Sr2OTe (P4/nmm) | AFQMC on the volume (with the RPA's size correction and r2SCAN's curve) | AFQMC equilibrium volume: 26.99 A^3/atom | bulk modulus K calculated with AFQMC: 49 GPa